a-SiO2 with a surface fluorine concentration of 4.1 at./nm², etch step (*O)2SiF2 + ClF3(g) → (*O)SiF3 + *OClF2 (ClF3 breaking the Si-O back bond), cleavage of the 1.61 Å bond of the Si initially coordinated by F at 1.56 and 1.58 Å and O at 1.60 and 1.61 Å, cell area 1.45 nm² by r2SCAN+rVV10 (remark: one patch of a glass that a learned potential made; one site of one small amorphous model; the surface is metastable, as it has a lower form; so low a frequency is only rough) => ν_imag(TS) (lower bound) 50 cm-1